Simulation summary

crystal & space group & case & functional & shear modulus (Hill average) [GPa] & Young's modulus (Hill average) [GPa] & elastic constant C11 [GPa] & elastic constant C12 [GPa] & elastic constant C13 [GPa] & elastic constant C33 [GPa] \\
\hline
Fr$_3$HBr$_2$ & P$\bar{3}$m1, no. 164 & constrained to the Fr$_3$HCl$_2$ lattice & PET-MAD-S 1.6+D3(BJ) (machine-learned potential) & 5.64 & 14.88 & 17.72 & 7.57 & 13.79 & 26.66 \\